Computed values

L12 MnPt3 in Pm-3m, cubic / LDA / total magnetic moment per atom 1.02 μB/atom; vs experimental value: saturation moment per atom = 1.01 μB (Cu3Au type, 0 K, ordered state)
hcp Ni in P63/mmc, (0001) surface, 12.1 Å film / LDA / total magnetic moment per atom 0.61 μB/atom
TaVTi2O8 in Immm, orthorhombic / r2SCAN / total magnetic moment per atom 0.17 μB/atom
Hf2TiCo3Ge2Si in Pm / PBEsol (remark: doubtful) / total magnetic moment per atom 0.04 μB/atom
MnFeCo5Pd in P4/mmm, tetragonal / PBEsol / total magnetic moment per atom 1.34 μB/atom
Fe2CoNi in Imm2, (100) surface, 4.9 Å film / LDA / total magnetic moment per atom 1.99 μB/atom
FeNiB in Ima2 / r2SCAN / total magnetic moment per atom 0.90 μB/atom
Fe2CoNiB2 in Cm / PBEsol / total magnetic moment per atom 0.84 μB/atom
Cr4O4BrCl3, 2D sheet / r2SCAN / total magnetic moment per atom 1.00 μB/atom
iron orthotantalate in Cmcm, orthorhombic / PBE / total magnetic moment per atom 0.83 μB/atom
FeSb2 in Pnnm, (010) surface, 16.3 Å film / WC / total magnetic moment per atom 0.42 μB/atom
Ti2CrN3 (010) surface in Immm, orthorhombic, film thickness 4.2 Å / PBEsol / total magnetic moment per atom 0.43 μB/atom